First-principles data

In2PdLu6 [P-62m] by PET-OMat-S (machine-learned potential) (remark: without LO-TO splitting) -> highest-frequency Γ mode without LO–TO splitting 133 cm⁻¹